r2SCAN+rVV10 gives Ca2 Mg1 P2 [Cmc2$_1$] a density of 2.37 g/cm3 and a cohesive energy of 3.92 eV per atom. DFT (r2SCAN) predicts that Li1 Na1 Pd1 Se2 [Cmc2$_1$] has a density of 4.60 g/cm3, an energy relative to competing phases of 44 meV/atom and a cohesive energy of 3.30 eV per atom. r2SCAN+U gives F6 Ni1 Sr1 [R-3] a density of 4.55 g/cm3 and an energy relative to competing phases of -96 meV/atom. DFT (r2SCAN) predicts that K1 Li1 S3 Ti1 [C2/c] has a density of 2.38 g/cm3, an energy relative to competing phases of -1 meV/atom and a cohesive energy of 4.24 eV per atom.